First-principles data

Q: What does DFT (LDA) give for a neutral Zn vacancy in CaZnGe [#157] (27-atom supercell, elemental reference states) (remark: doubtful: it includes the strain energy of another functional's geometry)?
A: The formation energy is 1.16 eV.

Q: What does vdW-DF-cx give for a neutral Ir vacancy in CaIrNi [#12] (36-atom supercell, elemental reference states) (remark: doubtful: it includes the strain energy of another functional's geometry)?
A: The formation energy is 2.29 eV.

Task: estimate the MACE-MPA-0 (machine-learned potential) result for a neutral Si vacancy in U4Re7Si6 [Im-3m] (34-atom cell, from the pure elements).
Answer: formation energy 3.03 eV

Task: estimate the DFT-PBEsol result for a neutral Ag-on-Cu antisite defect (next to 12 Cu) in Ag4Cu3 [#166] (in the silver-rich limit, using a cell of 28 atoms).
Answer: formation energy 0.18 eV

Task: estimate the DFT-r2SCAN result for neutral O at an interstitial site in Ca6Pt5Au [#71] (24-atom supercell, elemental reference states).
Answer: formation energy -2.91 eV

Task: estimate the DFT-r2SCAN result for a neutral Mo-on-Se antisite defect (site 1 of 2) in Mo2SSe2Te [#187] (36-atom supercell, elemental reference states) (remark: doubtful: it includes the strain energy of another functional's geometry).
Answer: formation energy 4.57 eV

Task: estimate the DFT-HSE06 result for a neutral Te vacancy (site 2 of 3) in Pb4GeTe5 [#12] (30-atom supercell, elemental reference states) (remark: doubtful: it includes the strain energy of another functional's geometry).
Answer: formation energy 2.24 eV

Q: What does mBEEF give for a neutral Fe vacancy (next to 4 Co and 4 Fe) in MnFe3Co [I4mm] (25-atom cell, from the pure elements) (remark: doubtful: it includes the strain energy of another functional's geometry)?
A: The formation energy is 2.20 eV.

Q: What does MS1 give for a neutral Cd vacancy in CdHg3Te4 [#121] (32-atom supercell, elemental reference states) (remark: doubtful: it includes the strain energy of another functional's geometry)?
A: The formation energy is 2.14 eV.

Task: estimate the DFT-PBEsol result for a neutral Ga vacancy in Ni5Cu2Ga [I4/mmm] (32-atom cell, from the pure elements).
Answer: formation energy 3.31 eV

Task: estimate the DFT-HSE06 result for a neutral Ir vacancy in HfIrRhSn [#119] (32-atom supercell, elemental reference states) (remark: doubtful: it includes the strain energy of another functional's geometry).
Answer: formation energy 2.06 eV

Task: estimate the DFT-r2SCAN result for a neutral S-on-Hg antisite defect (site 1 of 2) in Hg2Zn4S5Se [#156] (36-atom supercell, elemental reference states).
Answer: formation energy 1.94 eV

Q: What does DFT (LDA) give for a neutral H interstitial in Y3Sb [P1] (32-atom cell, Y-rich) (remark: doubtful: it includes the strain energy of another functional's geometry)?
A: The formation energy is -1.46 eV.

Q: What does r2SCAN+rVV10 give for a neutral Ga vacancy (next to 2 Ag, 8 Ga and 2 Sn) in AgGa6Sn [#123] (32-atom supercell, elemental reference states) (remark: doubtful)?
A: The formation energy is -0.12 eV.

Q: What does DFT-r2SCAN give for a neutral O vacancy (site 2 of 4) in ZnTiNb2O8 [#3] (24-atom supercell, elemental reference states)?
A: The formation energy is 5.63 eV.

Task: estimate the DFT-HSE06 result for a neutral Ni vacancy in NiAl5 [#140] (in the nickel-rich limit, using a cell of 48 atoms) (remark: doubtful: it includes the strain energy of another functional's geometry).
Answer: formation energy 2.98 eV

Q: What does DFT-r2SCAN give for a neutral Zn-on-Ga antisite defect in Cu9ZnGa2 [#123] (48-atom supercell, elemental reference states)?
A: The formation energy is 0.05 eV.

Q: What does DFT-HSE06 give for a neutral Mo vacancy in NbW3Mo2 [P4/mmm] (24-atom cell, from the pure elements) (remark: doubtful: it includes the strain energy of another functional's geometry)?
A: The formation energy is 4.19 eV.

Q: What does DFT-PBEsol give for a neutral In vacancy in CaAuAgIn [#216] (32-atom supercell, elemental reference states) (remark: doubtful)?
A: The formation energy is 1.69 eV.

Task: estimate the DFT-PBEsol result for neutral O at an interstitial site in In2Ga2P3As [#42] (32-atom supercell, elemental reference states).
Answer: formation energy -1.59 eV

Task: estimate the DFT-r2SCAN result for a neutral W interstitial in silver bismuth tungstate [#12] (24-atom supercell, elemental reference states).
Answer: formation energy 4.08 eV

Task: estimate the DFT-r2SCAN result for a neutral Cu interstitial in SrPbSe2 [R-3m] (28-atom cell, from the pure elements).
Answer: formation energy 2.28 eV

Q: What does r2SCAN+rVV10 give for a neutral As vacancy (next to 3 Ir and 6 Zr) in ZrIrAs [#157] (27-atom supercell, elemental reference states) (remark: doubtful: it includes the strain energy of another functional's geometry)?
A: The formation energy is 2.60 eV.

Task: estimate the DFT-r2SCAN result for a neutral P interstitial in Y2Ir5P2 [#123] (36-atom supercell, elemental reference states).
Answer: formation energy 3.50 eV